{"compound": "platinum palladium germanide (PtPdGe4)", "space_group": "R-3m, #166", "system": "neutral antisite palladium on the platinum sublattice, 24-site supercell", "method": "DFT (r2SCAN)", "electronic DOS in a window of about ±0.4 eV centered on the Fermi energy [states/eV per atom]": 0.369}
{"compound": "rhombohedral aluminum carbide", "system": "selenium at the carbon position (5-fold site), sublattice concentration 1/27", "method": "DFT (PBEsol)", "substitutional energy [eV]": 2.5}